{"formula": "lithium zinc orthogermanate", "sg": "No. 31", "xc": "r²SCAN shifted to the HSE06 gap", "long-wavelength refractive index": 1.73, "electronic contribution to the dielectric constant": 2.98, "optical constant n at 589 nm": 1.75, "zero-frequency electronic birefringence Δn(0)": 0.017, "Δn at 589 nm": 0.019, "reciprocal dispersive power": 45}
{"formula": "CuRb4Ge2O7", "sg": "No. 2", "xc": "r²SCAN shifted to the HSE06 gap", "long-wavelength refractive index": 1.60, "electronic contribution to the dielectric constant": 2.56, "optical constant n at 589 nm": 1.62, "zero-frequency electronic birefringence Δn(0)": 0.074, "Δn at 589 nm": 0.084, "reciprocal dispersive power": 45}
{"formula": "Ag2PdO2", "sg": "C2/m", "xc": "r²SCAN shifted to the HSE06 gap", "long-wavelength refractive index": 3.15, "electronic contribution to the dielectric constant": 9.91, "optical constant n at 589 nm": 4.10, "zero-frequency electronic birefringence Δn(0)": 0.189, "Δn at 589 nm": 0.705, "direct-transition absorption onset at α = 1 × 10⁴ cm⁻¹ [eV]": 1.94}
{"formula": "PmNa2RbI6", "sg": "No. 146", "xc": "r²SCAN+rVV10 shifted to the HSE06 gap", "long-wavelength refractive index": 1.88, "electronic contribution to the dielectric constant": 3.54, "optical constant n at 589 nm": 1.94, "zero-frequency electronic birefringence Δn(0)": 0.005, "Δn at 589 nm": 0.006, "reciprocal dispersive power": 19}
{"formula": "KSnSO4F", "sg": "No. 2", "xc": "r²SCAN shifted to the HSE06 gap", "long-wavelength refractive index": 1.68, "electronic contribution to the dielectric constant": 2.84, "optical constant n at 589 nm": 1.71, "zero-frequency electronic birefringence Δn(0)": 0.033, "Δn at 589 nm": 0.038, "reciprocal dispersive power": 32}
{"formula": "NbRb3F8", "sg": "No. 186", "xc": "r²SCAN shifted to the HSE06 gap", "long-wavelength refractive index": 1.51, "electronic contribution to the dielectric constant": 2.27, "optical constant n at 589 nm": 1.52, "zero-frequency electronic birefringence Δn(0)": 0.008, "Δn at 589 nm": 0.009, "reciprocal dispersive power": 69}
{"formula": "ordered W0.5Mo0.5Se1.5S0.5", "sg": "No. 156", "xc": "r²SCAN shifted to the HSE06 gap + SOC", "long-wavelength refractive index": 3.52, "electronic contribution to the dielectric constant": 12.4, "optical constant n at 589 nm": 4.37, "zero-frequency electronic birefringence Δn(0)": 0.745, "Δn at 589 nm": 1.496, "direct-transition absorption onset at α = 1 × 10⁴ cm⁻¹ [eV]": 1.65}
{"formula": "ordered BaHf0.5Zr0.5S3", "sg": "No. 225", "xc": "r²SCAN+rVV10 shifted to the HSE06 gap", "long-wavelength refractive index": 2.80, "electronic contribution to the dielectric constant": 7.86, "optical constant n at 589 nm": 3.40, "direct-transition absorption onset at α = 1 × 10⁴ cm⁻¹ [eV]": 1.75, "calculated absorption threshold measured from the band-gap energy [eV]": 0.43, "direct-transition absorption onset at α = 10 × 10⁴ cm⁻¹ [eV]": 2.18}
{"formula": "RhCo2KCl8", "sg": "No. 148", "xc": "r²SCAN+U+rVV10 shifted to the HSE06 gap", "long-wavelength refractive index": 1.98, "electronic contribution to the dielectric constant": 3.91, "optical constant n at 589 nm": 2.08, "zero-frequency electronic birefringence Δn(0)": 0.003, "Δn at 589 nm": 0.005, "reciprocal dispersive power": 11}
{"formula": "Co(N2H5)2(SO4)2", "sg": "P-1", "xc": "r²SCAN+U+rVV10 shifted to the HSE06 gap", "long-wavelength refractive index": 1.63, "electronic contribution to the dielectric constant": 2.65, "optical constant n at 589 nm": 1.64, "zero-frequency electronic birefringence Δn(0)": 0.021, "Δn at 589 nm": 0.022, "reciprocal dispersive power": 74}
{"formula": "caesium nickel bromide", "sg": "No. 194", "xc": "r²SCAN+U+rVV10 shifted to the HSE06 gap", "long-wavelength refractive index": 1.89, "electronic contribution to the dielectric constant": 3.57, "optical constant n at 589 nm": 1.94, "zero-frequency electronic birefringence Δn(0)": 0.028, "Δn at 589 nm": 0.032, "reciprocal dispersive power": 24}
{"formula": "Pr3GeO9P", "sg": "No. 14", "xc": "r²SCAN shifted to the HSE06 gap", "long-wavelength refractive index": 1.84, "electronic contribution to the dielectric constant": 3.38, "optical constant n at 589 nm": 1.86, "zero-frequency electronic birefringence Δn(0)": 0.017, "Δn at 589 nm": 0.018, "reciprocal dispersive power": 52}
{"formula": "Na2NiRh2Se6", "sg": "C2/m", "xc": "r²SCAN shifted to the HSE06 gap", "long-wavelength refractive index": 3.73, "electronic contribution to the dielectric constant": 13.9, "optical constant n at 589 nm": 3.06, "zero-frequency electronic birefringence Δn(0)": 1.037, "Δn at 589 nm": 0.910, "direct-transition absorption onset at α = 1 × 10⁴ cm⁻¹ [eV]": 1.12}
{"formula": "phosphorus(III) oxide", "sg": "No. 11", "xc": "r²SCAN+rVV10 shifted to the HSE06 gap", "long-wavelength refractive index": 1.80, "electronic contribution to the dielectric constant": 3.23, "optical constant n at 589 nm": 1.84, "zero-frequency electronic birefringence Δn(0)": 0.126, "Δn at 589 nm": 0.151, "reciprocal dispersive power": 28}
{"formula": "Na8Sb2Po", "sg": "No. 71", "xc": "r²SCAN shifted to the HSE06 gap + SOC", "long-wavelength refractive index": 2.76, "electronic contribution to the dielectric constant": 7.63, "optical constant n at 589 nm": 3.22, "zero-frequency electronic birefringence Δn(0)": 0.104, "Δn at 589 nm": 0.094, "direct-transition absorption onset at α = 1 × 10⁴ cm⁻¹ [eV]": 0.90}
{"formula": "VInCdCl6", "sg": "No. 5", "xc": "r²SCAN+U+rVV10 shifted to the HSE06 gap", "long-wavelength refractive index": 2.04, "electronic contribution to the dielectric constant": 4.16, "optical constant n at 589 nm": 1.64, "zero-frequency electronic birefringence Δn(0)": 0.157, "Δn at 589 nm": 0.760, "direct-transition absorption onset at α = 1 × 10⁴ cm⁻¹ [eV]": 1.69}